GGA-PBE gives Eu3FeO (space group Pm-3m) (remark: doubtful) a density of states within about 0.2 eV of the Fermi energy of 2.761 states/eV per atom and a spin polarization near the Fermi level of 21.74 %.
r²SCAN gives HgZn5Te6 (space group Cm) a CBM effective mass of 0.09 m0.